Calculated properties

LaY2RhPd2Al3 (space group Amm2), +3% uniaxial strain along [001] by r2SCAN => longest distance from La to its first shell of neighbours 3.399 Å
Pt₃LaB (space group #99) by r2SCAN => elastic constant C33 253.4 GPa, elastic constant C44 57.66 GPa, Poisson's ratio (Hill average) 0.337, longitudinal speed of sound in a polycrystal 4.239 km/s, transverse speed of sound in a polycrystal 2.105 km/s, elastic Debye temperature 274.7 K
Co₃RuGeSi₃ (space group #146), -1% equibiaxial strain in (0001) by r2SCAN => density of states within about 0.2 eV of the Fermi level 0.363 states/eV per atom, spin polarisation near the Fermi level -56.05 %, largest spin moment on one atom 0.431 μB
GaCoPdHf (space group #216) by HSE06 (remark: without LO-TO splitting) => highest zone-center phonon frequency 187 cm⁻¹
LaSnO2Br (space group I4mm) by SevenNet-l3i5+D3(BJ) (machine-learned potential) => formation energy -2.40 eV per atom
In₆Zr (space group #225) by LDA => density of states within about 0.2 eV of the Fermi level 0.502 states/eV per atom
Sc2HfZr2Co2 (space group P1), -1% uniaxial strain along [100] by r2SCAN => computed band gap 0.00 eV
Al₃Ni₅ (space group #156), ferromagnetic by HSE06 (remark: doubtful: it includes the strain energy of another functional's geometry) => formation energy -0.17 eV per atom